Q: What does SCAN give for Zr3InN4 (Pm-3m) (remark: doubtful: it includes the strain energy of another functional's geometry)?
A: The formation energy is -1.36 eV per atom.

Task: estimate the DFT (PBE) result for ordered SrHf0.5Ti0.5O3 (Amm2) (remark: doubtful: it includes the strain energy of another functional's geometry).
Answer: formation energy -3.25 eV per atom

Q: What does DFT (PBEsol) give for BiRuFe2O6 (R3)?
A: The formation energy is -1.12 eV per atom.

Task: estimate the DFT (LDA) result for ordered PbZr0.5Ti0.5O3 (I4mm).
Answer: formation energy -2.82 eV per atom

Q: What does PET-MAD-S 1.6 (machine-learned potential) give for MgPbZr2S6 (Pmm2)?
A: The formation energy is -1.36 eV per atom.

Q: What does DFT (r2SCAN) give for Zr2SiO3 (P-6m2) (remark: doubtful: it includes the strain energy of another functional's geometry)?
A: The formation energy is -2.02 eV per atom.

Q: What does MACE-MPA-0 (machine-learned potential) give for ordered Si0.5Sn0.25Ge0.25O2 (Cmm2)?
A: The formation energy is -2.21 eV per atom.

Task: estimate the DFT (PBEsol) result for ordered In0.5Al0.5Sn2As (P-6m2).
Answer: formation energy 0.03 eV per atom

Task: estimate the DFT (PBEsol) result for ScPO4 (I-4).
Answer: formation energy -2.91 eV per atom

Task: estimate the PBE+U result for Mn3Ta2O8 (C2/c).
Answer: formation energy -2.77 eV per atom

Task: estimate the DFT (PBE) result for In3AlP3Bi (Amm2).
Answer: formation energy -0.03 eV per atom

Q: What does DFT (r2SCAN) give for SnSi2 (I4/mmm)?
A: The formation energy is 0.57 eV per atom.

Q: What does DFT (r2SCAN) give for PtHgIn (P3m1) (P3m1 order with 33% unlike pairs)?
A: The formation energy is -0.30 eV per atom.

Q: What does DFT (PBEsol) give for TiWN2 (P-6m2) (P-6m2-ordered, unlike-pair fraction 8%)?
A: The formation energy is -1.04 eV per atom.

Task: estimate the DFT (PBEsol) result for cubic Cs2AgSbCl6.
Answer: formation energy -1.34 eV per atom

Task: estimate the SevenNet-0 (machine-learned potential) result for Sn2PbSeTe2 (P3m1).
Answer: formation energy -0.40 eV per atom